Simulation summary

r²SCAN gives the point defect Pd$_{\mathrm{Cu}}$ in monoclinic Pt$_2$CuS$_4$ (P2/m) (on 1 of 4 sublattice sites) an energy of substitution of 0.62 eV.